First-principles data

* CuMoTi₂ (P4/mmm): WC volume 14.8 Å³ per atom
* Al₃GaAs₃Sb (P3m1): SCAN energy of formation -0.41 eV per atom
* CdPbSTe (R3m): evGW0@PBEsol theoretical band gap 1.45 eV
* Cu2GeS3 (Imm2), +1.2% uniaxial strain along [001]: HSE06 volume 18.7 Å³ per atom
* InCaSe₂ (P4/mmm): LDA lowest optical phonon at the zone centre (negative if imaginary) 53.65 cm⁻¹
* ZnCd2Se3 (P3m1), -2% uniaxial strain along [0001]: Stillinger-Weber (force field) volume 25.6 Å³ per atom
* defect stannite zinc gallium sulfide: HISS+SOC volume 20.6 Å³ per atom
* RhBaSbO₆ (P312): r2SCAN (remark: doubtful: the gap is so narrow that the bands may be inverted) mean electron mass 2.73 electron masses
* Ti₂Si₃C₅ (I4̄m2): PBEsol lowest optical phonon at the zone centre (negative if imaginary) 121.7 cm⁻¹
* CmPt₂ (Fd3̄m): HSE06 volume 19.1 Å³ per atom
* SnMg₂SiO₆ (R3): rigid-ion Morse (force field) volume 10.3 Å³ per atom
* V3Mo5 (P4/mmm), at 8 GPa: PBEsol (remark: without LO-TO splitting) top optical phonon 323 cm⁻¹
* RhAsSe (P2₁3): TASK theoretical band gap 1.25 eV
* GaAcF₆ (R3̄m): r2SCAN volume 12.8 Å³ per atom
* W₅NbTa₄ (P4/mmm): HSE06 (remark: without LO-TO splitting) top optical phonon 247 cm⁻¹
* NaLiS (F-43m): PBEsol+D3(BJ) theoretical band gap 3.27 eV
* InAgCuTlCl₆ (R3): PBEsol shear modulus (Hill average) 5.64 GPa, Young's modulus (Hill average) 15.29 GPa, highest zone-centre vibration of the computed cell 267.4 cm⁻¹, Poisson's ratio (Hill average) 0.355, longitudinal speed of sound in a polycrystal 2.429 km/s, transverse speed of sound in a polycrystal 1.151 km/s
* Zr6NiInGa (P-6): PBEsol bulk modulus 113 GPa
* ZnCsSb (P6₃/mmc): SevenNet-0+D3(BJ) (machine-learned potential) (remark: without LO-TO splitting) top optical phonon 163 cm⁻¹
* Al₂Pt₂LaMg (P3̄m1): mBEEF volume 19.4 Å³ per atom
* MgGeO3 (P21/m): rev-vdW-DF2 hole mass (harmonic mean over directions) 3.704 m_e, shear modulus (Hill average) 28.24 GPa, Young's modulus (Hill average) 73.31 GPa, Poisson's ratio (Hill average) 0.298
* SnBe₂GeAs₄ (I4̄), +2% biaxial strain parallel to (001), zero out-of-plane strain: WC theoretical band gap 0.57 eV
* PtScP (F4̄3m): sX-LDA theoretical band gap 0.45 eV
* wurtzite zinc monoxide, (101̄0)-plane biaxial strain: -2.25%: rev-vdW-DF2 theoretical band gap 0.73 eV [measured: unstrained ZnO (adamantine, P63mc): band gap = 3.3 eV (300 K)]